* gaseous IrF(NH2), name: amidofluoroiridium: ωB97M-V//ωB97X-D3(BJ) Ir 5d weight in the excess-electron MO of the relaxed anion 96 %, r.m.s. radius of the attached electron's orbital in the geometry-optimised anion 1.1 Å
* Y2CdGe2 in P4/mbm, r2SCAN structure: LAK + Boltzmann transport with a constant mean free path (remark: the same calculation in r2SCAN missed its lab check) Hall carrier concentration nH at 295 K (from the magnitude of the mean RH) 1.24 ×10²² cm⁻³, Hall mobility at 295 K divided by the mean free path in nm 1.65 cm²/(V s)
* gaseous WCl2Br3⁻, anion of: tribromodichlorotungsten: ωB97M-V//ωB97X-D3(BJ) ground state multiplicity M 3
* a shorted capacitor of polar (Pca21) Hf0.5Zr0.5O2 (001) between Mo(110) electrodes, 8 cation planes thick, ordered alloy, bcc Mo strained to fit the film, abrupt single-domain model, polarization counted from cubic fluorite, with 1/2 F added for each outermost cation at its top interface, polarized away from the top interface: TASK on r²SCAN+rVV10 geometries (remark: not checked against measurements) shift in the top-electrode electron injection barrier, referenced to the stoichiometric interface -0.23 eV
* AlNi in Pm-3m, vacancy-assisted gallium migration, occupying the Al lattice site, associated with a missing Al atom: RPBE on r²SCAN geometries (remark: not checked against measurements; an upper bound; activation energies built on it missed their lab check) migration barrier in all three dimensions 1.73 eV, energy of the highest solute–vacancy exchange transition state above the lowest-energy solute–vacancy pair 1.35 eV
* wurtzite GaN, germanium atom occupying a nitrogen lattice site, spin state with total moment 2 μB for defect charge +1 and 1 μB for defect charge 0: DD-r²SCAN trap level Et − Ev (+/0) 1.53 eV, donor ionization energy (+/0) 2.16 eV
* low-density amorphous InGaZnO4 (4.75 g/cm³), O atom (neighbours Zn at 2.08 Å (which has 4 O), In at 2.18 Å (6 O), In at 2.19 Å (5 O), In at 2.27 Å (5 O)), defect-free, melt-quenched sample 3: LAK ΔSCF on r²SCAN geometries (remark: not checked against measurements; a learned potential made the glass) O 1s binding energy relative to the average for oxygen in the defect-free film 0.02 eV
* amorphous-phase Si3N4, reaction Si-N + NH3 → Si-NH2 + H-N of one molecule with one Si-N bond, at one 1.8 Å bond picked for a low transition state, with the attacked Si bonded to 4 N, and the leaving N to 3 Si at angles of 114° and 115° to the bond, before the molecule comes: r²SCAN+rVV10 (remark: a learned potential made the glass) Bader atomic charge Q of the attacked silicon centre 3.08 e, Bader charge on the leaving N atom -2.29 e
* gaseous ReO2(OMe)⁺, doublet, cation of: methoxodioxorhenium: ωB97X-D3(BJ) stockholder (Hirshfeld) charge on Re 1.12 e, charge from Hirshfeld population analysis on each terminal O bound to the central Re -0.15 e, total Hirshfeld charge of the OCH₃ ligand 0.19 e, Hirshfeld spin density on Re 0.91, Hirshfeld spin population of each monatomic O ligand on the central Re 0.04, Hirshfeld spin density on the methoxy group 0.02
* clean Mo(110), ordered monolayer of the thiol C11H24S (R-SH → RS* + ½ H2, R = undecyl), coverage 4.09 molecules nm⁻², 2 per surface cell: r²SCAN+rVV10 on rev-vdW-DF2 geometries (remark: this kind of calculation missed its lab check; such changes were mostly too negative) work function shift relative to the uncoated surface -1.93 eV
* 4H-CSi in P6_3mc, carbon vacancy, at a cubic (k) C lattice site, total spin moment 1 μB in the -1 charge state and 0 μB in the -2 charge state: DFT-r2SCAN (remark: one charge is never the lowest (negative U); this level is far from its measurements; such barriers missed their lab check, and real ones can be far lower) ΔEb for electron capture, q = -1 (classical, from potential energy curves along the configuration coordinate) 0.07 eV, Marcus barrier for electron capture in charge state -1 0.05 eV, Marcus hole-capture barrier, q = -2 1.20 eV
* hydroxylated monoclinic ZrO2(-111), with 4.5 bridging OH per nm², C atom (in C4H12NSi; bonded to 3 H and C; one of 2 alike) of the adsorbed product of the step O-H* + SiH2(NEt2)2 → O-SiH2(NEt2)* + HNEt2, coverage 0.75 per nm²: r²SCAN on r²SCAN+rVV10 geometries (remark: the product may have lower forms) ground-state Bader charge of C 0.02 e, C Bader charge (core-hole state, incl. hole charge) -1.11 e, core-hole-induced increase in the adsorbate's Bader electron count (overestimates CT) 0.10, max–min spread in initial-state C 1s chemical shifts among like atoms 0.25 eV
* water interstitial (H2O or 2 OH) in amorphous In-Ga-Zn oxide of atomic ratio In:Ga:Zn = 3:1:1, Fermi level at the conduction band minimum, against water vapour: DFT-r2SCAN (remark: a learned potential made the glass; not checked against measurements, and a related check on crystals missed; without dispersion) standard deviation over sites beside voids of the formation energy (charge 0, as two hydroxyls) 0.25 eV, standard deviation over sites beside voids of the formation energy (charge 0, as a whole molecule) 0.27 eV
* sinoite (N2OSi2), migration of the tin interstitial, path: the lowest for long-range travel along one line, charge +2: DFT-PBEsol (remark: not checked against measurements) lowest principal value of the migration dipole tensor, P_saddle − ⟨P_ground⟩ with the ground state averaged over its orientations (positive when it dilates the lattice) -4.9 eV, ΔP2 (ΔP1 ≤ ΔP2 ≤ ΔP3), principal values of the saddle-point elastic dipole minus the orientation-averaged ground-state dipole, positive = expansive -1.0 eV, largest eigenvalue of ΔPij = Pij(saddle) − ⟨Pij(ground state)⟩ averaged over orientations (positive for lattice expansion) 8.9 eV
* CH2C adsorbed on Mo/N-terminated β-Mo2N(001): r²SCAN+rVV10//rev-vdW-DF2 (remark: the same calculation in rev-vdW-DF2 missed its lab check) E_f (vs. CH4(g), H2(g)) 1.40 eV
* amorphous SiO2 with 4.1 OH/nm², reaction O-H* + CoCp2 → O-Co(C5H5)* + CpH (CoCp2 = bis(cyclopentadienyl)cobalt) at a full inhibitor layer of bis(dimethylamino)dimethylsilane (bound by SiMe2(NMe2)2 + H* → SiC4H12N* + C2H7N; 2.1 per nm²), lateral cell area: 1.45 nm²: r²SCAN+rVV10 (remark: one patch of a glass that a learned potential made; the slab has a lower form) Bader partial charge on the reacting O atom in the transition-state structure -1.44 e, Bader partial charge on the reacting H atom in the transition-state structure 0.46 e, Bader partial charge on the reacting Co atom in the transition-state structure 0.90 e, Bader partial charge on the reacting C atom in the transition-state structure -0.20 e
* single Hf adatom on substrate-free graphene with a Stone-Wales defect: r²SCAN+rVV10 (remark: this method missed its lab check) E_sheet + E_free atom − E_sheet+atom at the most stable site 3.64 eV, ΔETS for atom permeation, referenced to the gas-phase atom -0.32 eV, most favourable site energy per Hf atom relative to bulk Hf 3.05 eV, E_f of the penetration transition state (μ_Hf = bulk Hf) 6.37 eV, lowest-energy-site energy with respect to an adatom on the pristine monolayer -2.00 eV, energy difference between the penetration transition state and an adatom on the pristine sheet, positive if the transition state is higher 1.32 eV
* otherwise H-passivated Si(001)-2×1 surface with rebonded SB steps, reaction SiH3Cl(g) → SiH3* + Cl* (dissociative adsorption) at the two atoms of the upper terrace's last dimer (bare Si and bare Si), 4.73 nm² slab cell: rev-vdW-DF2//r²SCAN+rVV10 (remark: not checked against measurements) binding energy before reaction (negative if bound) -0.31 eV, reaction energy from separated reactants to product -2.18 eV
* an adlayer of CN on Al-terminated θ-CuAl2(001), 1.46 nm² cell: optB88-vdW//rev-vdW-DF2 (remark: not checked against measurements) mean formation energy per adsorbate at 0.7 per nm², referenced to CH4(g), NH3(g) and H2(g) 1.91 eV, mean formation energy per adsorbate at 2.7 per nm², referenced to CH4(g), NH3(g) and H2(g) 2.01 eV
* polar orthorhombic (Pca21) Hf0.5Zr0.5O2 with Ca on 3.12% of the cation sites and compensating vacancies on 1.56% of the O sites, (001) film at +1% biaxial strain, one quasi-random Zr16Hf15CaO63 cell, uniform polarization reversal with the polar and spacer layers swapping roles: DFT-r2SCAN (remark: not checked against measurements) polarization reversal barrier 22.4 meV per formula unit, reaction energy of polarization switching, E_final − E_initial, without dopant rearrangement 12.2 meV per formula unit, switched charge density along c divided by two (Ps) 44.1 μC/cm2
* monoclinic Ga2O3, tungsten atom occupying a gallium lattice site, Ga sublattice position coordinated by 6 O atoms, mean separation 2.00 Å, total spin magnetization 1 μB (charge state +2), 2 μB (charge state +1): HISS (remark: such values missed their lab check) lattice relaxation energy in charge state +2, starting from the relaxed structure of charge state +1 1.11 eV, Huang–Rhys factor in charge state +2, starting from the geometry of charge state +1 21, energy of the effective phonon mode at charge +2, 1D configuration coordinate for the +2/+1 transition 47 meV, lattice relaxation energy in charge state +1, starting from the relaxed structure of charge state +2 1.12 eV, Huang–Rhys factor in charge state +1, starting from the geometry of charge state +2 22, energy of the effective phonon mode at charge +1, 1D configuration coordinate for the +2/+1 transition 46 meV
* gaseous Al(iPr-amd)(CH3)2, iPr-amd: N,N'-diisopropylacetamidinate: PBE0-D3(BJ) bond length between the central Al atom and the ligand C atom 1.964 Å, bond length between the central Al atom and the ligand N atom 1.94 Å, intrinsic atomic orbital (IAO) charge on the central Al 1.12 e, net Bader charge on the Al center 2.39 e
* CH3C(CH2)CH3/Mo5Si3(110) (Si-terminated): rev-vdW-DF2 (remark: this method missed its lab check on binding energies) Gibbs free energy change on adsorption (harmonic) at 200 °C and 10 Pa -0.01 eV, Gibbs free energy change on adsorption (harmonic) at 300 °C and 10 Pa 0.27 eV, Gibbs free energy change on adsorption (harmonic) at 400 °C and 10 Pa 0.54 eV
* O_N at the 180° (21-30) domain wall in wurtzite AlN, IDB* structure, kink-kink separation 2.5 cells, kink-mediated wall motion using the existing kinks, defect charge state q = +1, areal density 1/(82 Å²) on the wall: r²SCAN on r²SCAN+rVV10 geometries (remark: not checked against measurements) energy barrier for moving the defect-free domain wall over the same wall area 1.027 eV
* N-for-O substitution in amorphous In-Ga oxide with 2 In to every 1 Ga, O site, originally CN = 3 with r(O–Ga) = 1.92, 1.94 Å and r(O–In) = 2.06 Å: DFT-HSE06 (remark: a learned potential made the glass; not checked against measurements, and a related check on crystals missed; one site in one model) ΔE_rxn of O vacancy filling (½N2 reference, charge 0 → -1, EF = EC, negative when favored) 1.30 eV, ΔE_rxn of O vacancy filling (½N2 reference, charge +2 → -1, EF = EC, negative when favored) 2.29 eV
* Hf0.5Zr0.5O2 in the tetragonal P42/nmc phase, -2% biaxial strain relative to the polar phase's (011) plane, lowest-energy orientation for this phase, one Hf16Zr16O64 SQS cell: r²SCAN+rVV10 Q_Bader(Hf), mean 2.74 e, Q_Bader(Zr), mean 2.70 e, Q_Bader(O), mean -1.36 e
* bare W(110) versus amorphous SiO2 with 4.1 OH per nm², initial uptake of dicarbonyl(cyclopentadienyl)cobalt with no inhibitor, precursor at 10 Pa: transition-state theory on rev-vdW-DF2//r²SCAN+rVV10 (no better than guessing on published processes) (remark: this method missed its lab check on sticking probabilities; first steps on ideal surfaces, not a film's selectivity; one patch of a glass that a learned potential made; the slab has a lower form; this approach missed its lab check on selectivity; uptake on SiO2 may be too low; uptake on W(110) may be too high) log10 of the uptake selectivity for W(110) over SiO2 (ratio of rates) at 150 °C 18.4, log10 of the uptake selectivity for W(110) over SiO2 (ratio of rates) at 250 °C 15.8, log10 of the uptake selectivity for W(110) over SiO2 (ratio of rates) at 350 °C 13.9
* amorphous 1:1:2 indium-gallium-zinc oxide, Zn atom (bonded to 4 O; to 5 O without the defect; 2.04 Å from the defect) at an O vacancy (charge 0; the missing O was bonded to 1 Ga and 3 Zn; nearest metals Ga at 1.4 Å, Zn at 1.7 Å, Zn at 2.0 Å, Zn at 2.2 Å and In at 2.9 Å): HSE06 on r²SCAN geometries (remark: such values missed their lab check; a learned potential made the glass) nuclear quadrupole coupling constant C_Q of ⁶⁷Zn -28.7 MHz
* Ruddlesden-Popper Sr2TiO4 with 1 Ti replaced by Hf per 4 formula units, unstressed P4/m structure: r²SCAN+rVV10 (remark: not checked against measurements) calculated bandgap energy 2.43 eV
* TaCl5 adsorbed on bare RuAl(110), coverage 1.00 per nm², intact: rev-vdW-DF2 (remark: at best metastable, as a reacted form is lower in r2SCAN+rVV10) shortest bond length between an Ta atom of the adsorbate and an Al atom of the surface 2.63 Å
* B2 ScRh in Pm-3m, r2SCAN structure: LAK + Boltzmann transport with a constant relaxation time (remark: the same calculation in r2SCAN missed its lab check on Hall coefficients for a constant mean free path) ordinary Hall coefficient for ωcτ ≪ 1 at 295 K (RH < 0 for electrons) 4.50 ×10⁻¹⁰ m³/C
* hydroxylated α-Al2O3(0001), with 15.3 bridging OH per nm², O atom (in a molecule with no bond to the surface; bonded to H and C; accepting 2 H bonds from O, donating an H bond to O) of intact adsorbed MeOH, coverage 0.73 per nm²: HSE06 ΔSCF on r²SCAN+rVV10 geometries binding energy Eb of the oxygen 1s level with respect to the vacuum level of the surface without adsorbates (calibrated to one measured line) 536.84 eV, O 1s BE shift from the substrate signal 2.68 eV